First-principles data

We ran HSE06 on monoclinic TiLi₂Ag₂S₄ (space group Cm, no. 8) (remark: doubtful: it includes the strain energy of another functional's geometry) and found that its energy relative to the I-42m order is -14.74 meV/atom.
We ran sX-LDA on tetragonal PbCdRb₂Te₄ (space group P4/nbm, no. 125) (remark: doubtful: it includes the strain energy of another functional's geometry) and found that its energy relative to the I-42m order is 3.412 meV/atom.